Calculated properties

At the r2SCAN level, CaIr4P3 [P4/mmm] shows a number of electrons in occupied 5d states per Ir atom of 8.0, a centre of gravity of the occupied Ir 5d states with respect to the Fermi energy of -4.13 eV, a number of electrons in occupied 3p states per P atom of 3.5 and a centre of gravity of the occupied P 3p states with respect to the Fermi energy of -6.56 eV.
According to r2SCAN, YTi2Ru3 [P4/mmm] has a number of electrons in occupied 4d states per Y atom of 2.2, a centre of gravity of the occupied Y 4d states with respect to the Fermi energy of -2.15 eV, a number of electrons in occupied 3d states per Ti atom of 2.7, a centre of gravity of the occupied Ti 3d states with respect to the Fermi energy of -2.31 eV, a number of electrons in occupied 4d states per Ru atom of 7.4 and a centre of gravity of the occupied Ru 4d states with respect to the Fermi energy of -2.31 eV.